First-principles data

DFT (PBE) gives orthorhombic platinum silicide (+1.2% biaxial strain parallel to (001)) a maximum distance from Si to its first-shell neighbors of 2.929 Å and a relative change in the (001) interplanar spacing of -1.090 %.
DFT (PBEsol) gives Hf3Co4Ni2Si6 (F222) (-0.5% biaxial strain in the (001) plane) a maximum distance from Si to its first-shell neighbors of 2.301 Å and a relative change in the (001) interplanar spacing of 0.389 %.
DFT (PBE) gives HfTi3Si4 (Pm, no. 6) (-1.5% biaxial strain parallel to (001)) a maximum distance from Si to its first-shell neighbors of 2.861 Å and a relative change in the (001) interplanar spacing of 1.339 %.
DFT (PBEsol) predicts that SnSi3O8 (Cmmm, no. 65) has a maximum distance from Si to its first-shell neighbors of 1.900 Å.
DFT (PBEsol) gives Ta3Si3C5 (Cm, no. 8) (+3% biaxial strain parallel to (001)) a maximum distance from Si to its first-shell neighbors of 2.097 Å and a relative change in the (001) interplanar spacing of -1.595 %.
DFT (PBE) predicts that IrCoGeSi (P21, no. 4) (-3% biaxial strain parallel to (001)) has a maximum distance from Si to its first-shell neighbors of 3.181 Å and a relative change in the (001) interplanar spacing of 6.166 %.
DFT (r2SCAN) predicts that TiSi2GeO8 (P-1, no. 2) has a maximum distance from Si to its first-shell neighbors of 1.846 Å.
DFT (r2SCAN) predicts that WMo2Si6 (C222) (+1% biaxial strain in the (010) plane) has a maximum distance from Si to its first-shell neighbors of 2.695 Å and a relative change in the (010) interplanar spacing of -0.446 %.
DFT (r2SCAN) gives Pb3Si5 (Pmm2, no. 25) (uniaxial strain ∥ [100]: -1%) a maximum distance from Si to its first-shell neighbors of 2.669 Å and an average lateral strain of 0.353 %.
DFT (PBE) gives BaAl2Si2 (Pnma) a maximum distance from Si to its first-shell neighbors of 2.575 Å.
DFT (PBEsol) predicts that GeSi3O8 (Cmmm, no. 65) (+0.8% biaxial strain parallel to (001)) has a maximum distance from Si to its first-shell neighbors of 1.868 Å and a relative change in the (001) interplanar spacing of -0.426 %.
DFT (PBE) predicts that HfSi2O6 (C2, no. 5) (+1.6% biaxial strain parallel to (001)) has a maximum distance from Si to its first-shell neighbors of 1.640 Å and a relative change in the (001) interplanar spacing of -0.765 %.